{"compound": "ordered AlP₀.₆As₀.₄", "space_group": "#8", "method": "optB86b-vdW", "remark": "doubtful", "CBM effective mass [mₑ]": 0.32}
{"compound": "In2AlBAs4", "space_group": "Amm2", "method": "optB88-vdW", "volume [Å3/atom]": 24}
{"compound": "delafossite PdCoO₂", "system": "applied [112̄0]–[11̄00] shear of +3.6%", "method": "r²SCAN", "mean nearest-neighbour (NN) spacing [Å]": 1.912, "shortest center-to-vertex distance in the O coordination polyhedron [Å]": 1.882, "maximum first-shell O–neighbour separation r_max [Å]": 1.999}
{"compound": "Hf₃C₂P", "space_group": "#164", "method": "HSE06", "volume [Å3/atom]": 14}
{"compound": "CrMo3Ru2", "space_group": "R-3m", "method": "HISS", "theoretical E_gap [eV]": 0.0}
{"compound": "Cd6SeTe3S2", "space_group": "C2", "method": "PET-MAD-S 1.6 (machine-learned potential)", "remark": "without LO-TO splitting", "maximum zone-center phonon frequency (no LO-TO splitting) [cm⁻¹]": 215}
{"compound": "CaPbF6", "space_group": "R-3", "method": "r²SCAN", "ΔEf [eV atom⁻¹]": -2.8}
{"compound": "SrAg₂Au", "space_group": "#160", "method": "MACE-MPA-0 (machine-learned potential)", "C44 [GPa]": 13.69, "Hill-averaged Poisson ratio": 0.319, "polycrystalline longitudinal sound velocity [km/s]": 2.719, "polycrystalline shear wave velocity [km/s]": 1.403, "θD from elastic constants [K]": 159.1}
{"compound": "NaN₃", "space_group": "#140", "method": "r²SCAN", "theoretical E_gap [eV]": 4.1}
{"compound": "cubic antiperovskite Ba₃SnO", "method": "r²SCAN", "remark": "without LO-TO splitting", "maximum zone-center phonon frequency (no LO-TO splitting) [cm⁻¹]": 169}
{"compound": "ordered Ga₀.₂In₀.₈As", "space_group": "#8", "method": "r2SCAN+SOC", "remark": "doubtful: it includes the strain energy of another functional's geometry", "ΔEf [eV atom⁻¹]": -0.4}
{"compound": "ordered Mg₀.₆Zn₀.₄O", "space_group": "#166", "system": "+0.8% (0001) biaxial strain", "method": "rigid-ion Morse (force field)", "volume [Å3/atom]": 9}